Simulation summary

LAK ΔSCF on r2SCAN geometries predicts that an added F atom (bonded to 1 Ti at 2.10 Å and 2 Zr at 2.24 to 2.29 Å; 1.9 Å into the amorphous ZrO2 from the electrode's outer plane) at F on O's site (1.9 Å into the amorphous ZrO2 from the electrode's outer plane) in a stack of TiN(001)/a-ZrO2/TiN(001) (+5.2 O/nm²) (remark: atoms' shifts narrowly missed their lab check; one small model of the interface; the oxide's binding energies are probably too high) has a Fermi-level-referenced F 1s binding energy (calibrated with one measured line) of 685.94 eV.

DFT-LDA predicts that 1L PbGeSSe (SnS-type, top Ge/Se, bottom Pb/S) (energy-minimized from a polar starting model) (remark: not checked against measurements) has an E_VBM − E_vac (top side) of -4.940 eV and an E_CBM − E_vac (top side) of -3.965 eV.

r2SCAN with a full core hole gives an O atom (neighbours Zn at 1.79 Å (which has 3 O), Zn at 1.91 Å (4 O), Zn at 1.91 Å (4 O); 3.02 Å from the defect) at an O vacancy (charge 0; the missing O was bonded to 1 Ga and 2 Zn; nearest metals Ga at 1.5 Å, Zn at 1.5 Å, Zn at 2.2 Å, Zn at 3.2 Å and Zn at 3.6 Å) in a-Ga-Zn-O (cation ratio Ga:Zn = 1:5) (1 eV smearing, energy calibration from the experimental ZnO peak position) (remark: such values missed their lab check; a learned potential made the glass) an O K-edge absorption onset at a cross section of 0.25 Mb of 531.38 eV, a centre of gravity of the oxygen K-edge X-ray absorption spectrum over 528–548 eV of 538.92 eV, an oxygen K-edge absorption peak energy (1st of 4 peaks) of 534.3 eV, an E_peak (O K-edge XAS, 2nd of 4 peaks) of 536.7 eV, a photon energy at the 3rd of 4 O K-edge absorption maxima of 544.8 eV and an oxygen K-edge absorption peak energy (4th of 4 peaks) of 546.9 eV.

r2SCAN+rVV10//rev-vdW-DF2 predicts that C2H5 adlayer on Al-terminated Ni2Al3(10-11) (in-plane cell area 1.21 nm²) (remark: not checked against measurements) has an average formation energy per adsorbed species at 0.8 per square nanometre, relative to CH4 and H2 in the gas phase of 0.55 eV, an average formation energy per adsorbed species at 2.5 per square nanometre, relative to CH4 and H2 in the gas phase of 0.62 eV, an average formation energy per adsorbed species at 3.3 per square nanometre, relative to CH4 and H2 in the gas phase of 0.63 eV, an average formation energy per adsorbed species at 4.1 per square nanometre, relative to CH4 and H2 in the gas phase of 0.65 eV, an average formation energy per adsorbed species at 5.0 per square nanometre, relative to CH4 and H2 in the gas phase of 0.75 eV and an average formation energy per adsorbed species at 5.8 per square nanometre, relative to CH4 and H2 in the gas phase of 0.86 eV.

rev-vdW-DF2 predicts that the reaction Rh(CH2CHCH2)(CO)2* → Rh(CH2CHCH2)(CO)* + CO* on Al/Rh-terminated RhAl(110) precovered with 4.0 C2H5 per nm² (1.01 nm² cell) has a d_TS(Rh-C), breaking bond of 2.48 Å, an absolute value of the transition-state imaginary frequency, frozen slab of 88 cm^-1, a Q_ads^TS (Bader, net) of -0.85 e and a zero-point energy contribution to the forward activation barrier of -0.01 eV.

CCSD(T)//ωB97X-D3(BJ) gives the gas-phase ion-pair formation e⁻ + MoCl2(NMe2) → MoCl2⁻ + NMe2⁺ (rearranged) + e⁻ (remark: not checked against measurements) a reaction threshold energy from thermochemistry at 0 K of 6.80 eV.

HSE06 hybrid DFT predicts that Ta on In's site in InAlP2 [P-4m2] has a luminescence band width at 300 K for capture of a hole by the defect with charge 0 of 0.22 eV.

optB88-vdW//rev-vdW-DF2 gives the surface reaction H2O_ads → OH_ads + H_ads on Mo(321) with 6.3 × 10¹⁴ cm⁻² of preadsorbed I (in-plane cell area 1.11 nm²) (remark: the same calculation in rev-vdW-DF2 missed its lab check on clean surfaces' barriers) a forward activation barrier from the adsorbed reactant of 0.47 eV, an E_a of the reverse step, with the products adsorbed apart as the reference of 1.63 eV and a ΔE_a,app (covered − clean), with gas-phase reference states of 0.30 eV.

ωB97M-V/SMD//B3LYP-D4 with no outer waters predicts that the aqueous conversion of [Ce(C6H15NO3)(H2O)5]³⁺ (capped square antiprismatic, doublet, ligand bound by 3 alcohol OH and 1 amine N, protonated at coordinated alcohol O ×3) to [Ce(C6H15NO3)(H2O)4]³⁺ (dodecahedral, doublet, ligand bound by 3 alcohol OH and 1 amine N, protonated at coordinated alcohol O ×3) (balanced by liquid water; ligand, in any protonation state: triethanolamine) (remark: not checked against measurements) has a standard Gibbs free energy change at 25 °C of 0.4 kJ mol⁻¹.

r2SCAN+rVV10 gives free-standing single layer of 1T-SnS2 with one adsorbed cobalt atom a most stable charge state for E_F at midgap of 1 e.

r2SCAN meta-GGA gives a Ga atom (bonded to 5 O; 3.86 Å from the defect) at interstitial H (charge -1; as H on metal; nearest metals Ga at 1.6 Å, Zn at 2.5 Å, Zn at 3.0 Å, Zn at 3.1 Å and Zn at 3.2 Å) in a-Ga-Zn-O (cation ratio Ga:Zn = 2:1) (remark: not checked against measurements; a learned potential made the glass; usually not the lowest form at this charge; without the cell's charged background, about 0.2 eV higher per unit of positive charge; with the core hole its sign may differ) an initial-state gallium 1s core-electron binding energy minus its mean value in the film without defects of 0.11 eV and a ΔE_B(Ga 1s, initial state) with respect to the same site in the defect-free cell of -0.35 eV.

r2SCAN meta-GGA predicts that Mn transport along the coincidence interface of Cu(111) with Ti(0001) (heterointerface cell of 4:3 surface cells at 30°, Ti lattice strained to fit by -0.6% and -0.6%) (remark: this method missed its lab check; an idealized interface) has a substitutional manganese energy relative to the most stable manganese state there of 0.00 eV and a substitutional manganese–copper vacancy pair energy relative to the most stable manganese state there of 0.57 eV.

HSE06 hybrid DFT predicts that the (C_N–Hf_Al) defect complex in aluminum nitride (charge +1, spin 1/2, about C3v symmetry, nucleus: Al with 4 N at 1.89 to 1.90 Å, 2.87 Å from the atom with the most spin) has an aluminum-27 nuclear quadrupole coupling eQV_zz/h of 1.77 MHz, a η_EFG of 0.00, a net unpaired spin inside the atomic Voronoi polyhedron of -0.001 electrons, a N_s↑ − N_s↓ in the atom's PAW sphere of 0.001 electrons and a p-projected spin magnetization within the atom's PAW sphere of -0.002 electrons.

HSE06 hybrid DFT gives the (Al_Mg–Li_Mg) defect complex in magnesium oxide (lowest-energy structure taken separately for each charge) (remark: the supercell may bias an open shell's anisotropy; a charge isn't stable at this strain; not checked against measurements) an E_f(ε) − E_f(0) for charge state q = +1 with E_F at the VBM, biaxial strain ε = -2% in the (001) plane, most favorable orientation of -104 meV.

r2SCAN+rVV10 predicts that a C atom (in C2H7O3Si; bonded to 3 H and Si; one of 2 alike) of the adsorbed product of the step O-SiHMe2* + O3 → O-SiMe2(OOOH)* (earlier: SiH2Me2 binds at O-H and loses H as H2) on α-cristobalite SiO2(101) surface with 4.9 single silanol groups per nm² (surface coverage 0.61 nm⁻²) (remark: the product may have lower forms) has a C–H bond length of 1.09 Å, a C–Si bond length of 1.84 Å and a vertical position with respect to the top non-H surface atom prior to adsorption of 1.4 Å.

harmonic transition-state theory on RPBE//rev-vdW-DF2 gives the reaction Rh(acac)(cod)* + O* → Rh(cyclo[CCH2CH2CHCHCH2CH2CH])(acac)* + OH* on Rh(211) precovered with 7.9 O per nm² (1.78 nm² cell, acac: acetylacetonate, cod: 1,5-cyclooctadiene) (remark: the surface itself rearranges; the layer rearranges into a higher form than its reference, and a lower one may exist; the barrier may be too high, as the path starts above the reactants' lowest state; may be too fast, as any rise to the separated fragments isn't counted) a log10 of the site-normalized forward rate constant in s⁻¹ at unit coverages, 200 °C of -22.2, a log10 of the site-normalized forward rate constant in s⁻¹ at unit coverages, 300 °C of -16.1 and a log10 of the site-normalized forward rate constant in s⁻¹ at unit coverages, 400 °C of -11.7.

rev-vdW-DF2 gives the band of the O-H stretch of weakly hydrogen-bonded OH bonded to Si (one mode per cell) at the reacting site after the step O-H* + SiMe3(NMe2) → O-SiMe3* + HNMe2 on fully OH-covered Si-face 4H-SiC(0001) surface (one OH on each surface Si) (in-plane cell area of 1.0 nm²) (remark: not checked against measurements; an idealized termination; the product may have lower forms) an infrared band strength per cell for out-of-plane polarisation of 17 km/mol.

G0W0@ωB97X-D3(BJ)//ωB97X-D3(BJ) gives gaseous ZrCl4(C2H4) (name: tetrachloro(ethylene)zirconium) (remark: not checked against measurements) a binding energy of the occupied level numbered 1 from the HOMO, degenerate sets counted once of 11.1 eV, a binding energy of the occupied level numbered 2 from the HOMO, degenerate sets counted once of 11.6 eV, a binding energy of the occupied level numbered 3 from the HOMO, degenerate sets counted once of 11.9 eV, a binding energy of the occupied level numbered 4 from the HOMO, degenerate sets counted once of 12.4 eV, a binding energy of the occupied level numbered 5 from the HOMO, degenerate sets counted once of 12.8 eV and a binding energy of the occupied level numbered 6 from the HOMO, degenerate sets counted once of 13.2 eV.

DFT (PBEsol) gives In hopping between interstitial positions in rhombohedral lanthanum aluminate [R-3c] (path: the lowest for long-range travel within one plane, charge +1) (remark: depends on the cell's size; not checked against measurements) an activation barrier for hopping of 0.97 eV.

r2SCAN+rVV10 gives polar orthorhombic (Pca21) HfO2 with Al on 3.12% of the cation sites and H on 1.56% of the anion sites (stress-free, one quasi-random Hf31AlO63H cell, uniform polarization reversal with oxygen crossing the cation planes, through Pbcm) a V‡ per cation site of 32.02 Å3 and a calculated band-gap energy (at the transition state) of 4.76 eV.

DFT (PBEsol) gives the band of the bend of OH bonded to two Hf (the 3rd highest in wavenumber of 6 such; one mode per cell) at the reacting site before the step O-H* + O-HfCl3* → (O)2HfCl2* + HCl (earlier: HfCl4 binds at O-H and loses Cl as HCl) on a-HfO2 surface at a coverage of 6.7 OH/nm² (in-plane cell area of 1.2 nm²) (remark: such values missed their lab check in r2SCAN+rVV10; one small patch, and a learned potential made the glass) a harmonic wavenumber of 868 cm^-1.

transition-state theory on HSE06-D3(BJ)//r2SCAN+rVV10 with a ωB97M-V cluster correction gives the etch step (*N)2(*NH)Si(OH) + H2O(g) + H2O(g) → (*N)(*NH)Si(OH)2 + *NH + H2O(g) (H2O breaking the Si-N back bond (to *N), with a second H2O as the proton's relay) on β-Si3N4(0001) with 6.0 OH and 6.0 NH per nm² (1.50 nm² cell) (remark: r2SCAN+rVV10 missed its lab check on barriers; the surface is metastable, as it has a lower form) a log10 of the rate constant in s⁻¹ for passage from the adsorbed state through the TS at 25 °C of -25.8, a log10 of the rate constant in s⁻¹ for passage from the adsorbed state through the TS at 250 °C of -9.9 and a log10 of the rate constant in s⁻¹ for passage from the adsorbed state through the TS at 600 °C of -1.5.

r2SCAN on HSE06 geometries predicts that the point defect Mo_Ti in tetragonal strontium titanate [I4/mcm] (charge 0, spin 1, about C4h symmetry, nucleus: Ti with 6 O at 1.88 to 1.99 Å, 3.9 Å from the atom with the most spin, mean of 2 alike) (remark: not checked against measurements; some of the distortion may be the host's own) has a quadrupole coupling constant eQV_zz/h for titanium-47 of -10.7 MHz.

RPBE on r2SCAN geometries gives Ca diffusing by the vacancy mechanism in iridium monosilicide [Pnma] (substitutional on the Si site, paired with a Si vacancy, b < a < c setting) (remark: the same calculation in r2SCAN missed its lab check; the whole cell distorts, so it may depend on the cell's size; may not be converged with the cell's size; an upper bound) a Q at fixed vacancy concentration of 0.32 eV.